Computed values

- (001) SrLa2Ta2N6 surface in I4/mmm, no. 139, terminated by N over La, from the bulk band edges: r²SCAN CBM depth below vacuum 2.7 eV
- (010) C28H22CuN8O6 surface in P-1, no. 2, terminated by a half layer of H over H, from the bulk band edges: r2SCAN+rVV10 CBM depth below vacuum 3.5 eV
- BeS in P42/mnm, (100) surface, ending in Be over S, from the bulk band edges: r²SCAN CBM depth below vacuum 3.0 eV
- (100) cubic rubidium nickel fluoride surface in Pm-3m, no. 221, terminated by RbF over NiF2, from the bulk band edges: r2SCAN+U CBM depth below vacuum 0.7 eV
- (001) theta-alumina surface in C2/m, no. 12, terminated by O over Al, from the bulk band edges: r²SCAN CBM depth below vacuum 2.8 eV [experimental value: Al2O3 (amorphous): electron affinity 3 eV]
- layered LiRhO2 in R-3m, (10-14) surface, ending in LiRhO2 over LiRhO2, from the bulk band edges: r²SCAN CBM depth below vacuum 2.6 eV
- (001) Y3VO5(OH)3 surface in P21/m, no. 11, terminated by 2 O over 3 H, from the bulk band edges: HSE06 CBM depth below vacuum 1.2 eV
- (0001) Ba2MnB6O12 surface in R-3, no. 148, terminated by Ba over B3O6, from the bulk band edges: HSE06 CBM depth below vacuum -0.5 eV
- (110) V2Te9 surface in C2/c, no. 15, terminated by 2 Te over V, from the bulk band edges: r2SCAN+rVV10 CBM depth below vacuum 4.6 eV
- (110) GaCrNbO6 surface in P42nm, no. 102, terminated by 3 O over Ga2Cr2Nb2O6, from the bulk band edges: HSE06 CBM depth below vacuum 5.8 eV
- KAs4O6(N3) in P6/mmm, no. 191, (11-20) facet, terminated by a half layer of O over KAs4O2N3, from the bulk band edges: r²SCAN CBM depth below vacuum 1.7 eV
- Sr4SnO6 in R-3c, (02-21) surface, ending in O over Sr2O (out of Sr2O2) and O, from the bulk band edges: r²SCAN CBM depth below vacuum 1.0 eV
- (021) GaAl7N8 surface in Cm, no. 8, terminated by GaAl3N4 over Al4N4, from the bulk band edges: r²SCAN CBM depth below vacuum 1.7 eV
- (001) chromium niobate surface in C2/m, no. 12, terminated by 2 O over Cr, from the bulk band edges: HSE06 CBM depth below vacuum 3.3 eV
- (110) calcium tetraborate surface in Pmn21, no. 31, terminated by BO over 2 O, from the bulk band edges: HSE06 CBM depth below vacuum -0.5 eV
- (10-12) SrCaCu2As2 surface in P-3m1, no. 164, terminated by As over Cu, from the bulk band edges: HSE06 CBM depth below vacuum 2.7 eV
- (0001) SrMg2As2 surface in P-3m1, no. 164, terminated by Mg over As, from the bulk band edges: r2SCAN+rVV10 CBM depth below vacuum 2.3 eV
- Nd2(C2O4)3·6H2O in P-1, (01-1) surface, ending in half a plane of C2H4 over O, from the bulk band edges: r2SCAN+rVV10 (remark: 4f levels left out) CBM depth below vacuum 2.3 eV
- MnC2O4·2H2O in C2/c, (20-1) surface, ending in MnC2O4 over 2 H, from the bulk band edges: HSE06 CBM depth below vacuum 2.5 eV
- (001) Er(SeO3)Cl surface in Pnma, no. 62, terminated by OCl over Se, from the bulk band edges: r²SCAN (remark: 4f levels left out) CBM depth below vacuum 2.9 eV
- (001) Cu2MgSiSe4 surface in I-42m, no. 121, terminated by a half layer of Cu over 2 Se, from the bulk band edges: r²SCAN CBM depth below vacuum 3.6 eV
- (21-30) hexagonal zinc telluride surface in P63mc, no. 186, terminated by ZnTe over ZnTe, from the bulk band edges: HSE06 CBM depth below vacuum 3.2 eV [experimental value: ZnTe (zincblende, F-43m): electron affinity 3.53 eV]
- (103) beta-BaZn2P2 surface, terminated by Zn over P, from the bulk band edges: HSE06 CBM depth below vacuum 3.4 eV
- (001) phospham surface in P212121, no. 19, terminated by H over N and P, from the bulk band edges: HSE06 CBM depth below vacuum 1.6 eV
- (012) barium oxalate surface in P-1, no. 2, terminated by 2 O over O, from the bulk band edges: HSE06 CBM depth below vacuum 2.5 eV
- (11-1) C12H12Cl4Cu2N6 surface in C2/c, no. 15, terminated by H (out of 3 H) over 2 H (out of 3 H) and 2 H, from the bulk band edges: HSE06 CBM depth below vacuum 3.4 eV
- (11-20) Ba3ZnTiWO9 surface in P63mc, no. 186, terminated by 2 O over O, from the bulk band edges: r²SCAN CBM depth below vacuum 2.9 eV
- ZnHf(SO4)3 in R3c, (11-20) surface, ending in 4 O over S and S, from the bulk band edges: HSE06 CBM depth below vacuum 4.1 eV
- (01-1) Cs2Ni(NO3)4 surface in P-1, no. 2, terminated by O over O and 2 Cs, from the bulk band edges: r2SCAN+U CBM depth below vacuum 2.5 eV
- SrRuO4 in I41/a, (101) surface, ending in Sr over O, from the bulk band edges: r²SCAN CBM depth below vacuum 3.4 eV
- (101) TlCdBr3 surface in Pnma, no. 62, terminated by Br over Tl, from the bulk band edges: HSE06 CBM depth below vacuum 3.3 eV
- Ba3P2 in I-42d, (110) surface, ending in half a plane of P over Ba, from the bulk band edges: r2SCAN+rVV10 CBM depth below vacuum 2.7 eV